Within r2SCAN+D3(BJ), BiSF [P63mc] is found to have a bulk modulus of 58 GPa. Ba$_3$HfZr$_2$Sb$_6$ [No. 12] was studied in PBEsol, where its bulk modulus equals 54 GPa. IrAg2Cu2Al5 [Cm] was studied in PET-OMat-S (machine-learned potential), where its bulk modulus equals 103 GPa. Zr2CrHf2Mn [Cmcm] (on the lattice of Zr2CrTi2Mn) was studied in PET-OMat-S (machine-learned potential), where its bulk modulus equals 177 GPa. Within PBEsol, Hf$_3$Nb$_4$N$_7$ [No. 12] is found to have a bulk modulus of 291 GPa. HfZrVS$_6$ [No. 8] (spins ferromagnetic) was studied in rVV10, where its bulk modulus equals 39 GPa. Within PET-OMat-S (machine-learned potential), RhPdNi$_2$Ga$_2$ [No. 99] is found to have a bulk modulus of 160 GPa. Within r2SCAN, Os4Au5 [I4/mmm] is found to have a bulk modulus of 223 GPa. Within MACE-MPA-0 (machine-learned potential), Mn$_6$C [No. 162] is found to have a bulk modulus of 164 GPa. Within PET-OMat-S (machine-learned potential), WTaSiGe$_3$ [No. 5] is found to have a bulk modulus of 166 GPa. Within PET-OMat-S (machine-learned potential), Ag4CuAuNb2Te8 [I-4m2] is found to have a bulk modulus of 21 GPa. Within r2SCAN, CaAuZn$_2$Ga [No. 107] (on the lattice of SrAuZn2Ga) is found to have a bulk modulus of 54 GPa. SrNi$_3$O$_4$ [No. 223] was studied in rigid-ion Morse (force field), where its bulk modulus equals 121 GPa. Al$_6$Ge$_5$ [No. 167] was studied in MACE-MPA-0 (machine-learned potential), where its bulk modulus equals 72 GPa. Within SevenNet-l3i5 (machine-learned potential), Mn$_5$Co$_6$Al [No. 65] is found to have a bulk modulus of 72 GPa. VIrCoNi [No. 47] was studied in LDA, where its bulk modulus equals 304 GPa.